| formula | symmetry | system | functional | remark | substitution energy [eV] |
|---|---|---|---|---|---|
| C54 RuAl2 | - | substitutional selenium on the ruthenium site, 1 in 8 | DFT-HSE06 | doubtful: it includes the strain energy of another functional's geometry | 5.50 |
| Zr3NbTe8 | No. 166 | substitutional antimony on the niobium site, 1 in 4 | PET-OMat-S (machine-learned potential) | doubtful: it includes the strain energy of another functional's geometry | 1.45 |
| ZrTi2N4 | Cmcm | Sb substituting for Ti, 1 in 12 | optB88-vdW | doubtful: it includes the strain energy of another functional's geometry | 6.45 |
| In2GaSb3 | No. 156 | substitutional mercury on the gallium site (site 1 of 2), 1 in 8 | PET-MAD-S 1.6+D3(BJ) (machine-learned potential) | - | 0.69 |
| Ta2RuCo5 | No. 65 | substitutional niobium on the tantalum site, 1 in 8 | MACE-MPA-0 (machine-learned potential) | - | 0.30 |
| CuAuSn | I4/mmm | Li substituting for Cu, 1 in 10 | DFT-r2SCAN | - | -1.00 |
| Y3CuAl3 | P-1 | Ga substituting for Al (next to 2 Al), 1 in 12 | DFT-r2SCAN | - | -0.66 |
| Ga3AlPSb3 | Amm2 | Ge substituting for Sb (next to 4 Ga), 1 in 12 | SevenNet-l3i5 (machine-learned potential) | - | -0.03 |
| Sr3Cd2P4 | No. 12 | substitutional silicon on the phosphorus site (8-fold site), 1 in 16 | PET-OMat-S (machine-learned potential) | - | 1.30 |
| low-pressure Mg3BN3 | - | substitutional manganese on the magnesium site (3-fold site), 1 in 24 | MACE-MPA-0 (machine-learned potential) | - | 1.65 |
| hexagonal WSi2 | P6222 | Na substituting for W, 1 in 9 | DFT-HSE06 | doubtful: it includes the strain energy of another functional's geometry | 3.69 |
| Ir4Rh | C2/m | Pt substituting for Rh, 1 in 6 | DFT-HSE06 | doubtful: it includes the strain energy of another functional's geometry | 0.35 |